PBEsol gives Al2MnCu (P4/mmm) (remark: doubtful: it includes the strain energy of another functional's geometry) a formation enthalpy of -0.24 eV per atom.